Simulation summary

We ran r²SCAN on the (0 1 0) surface plane of CaAgPO₄ [Cmcm] and found that its surface energy γ is 0.8 J/m2.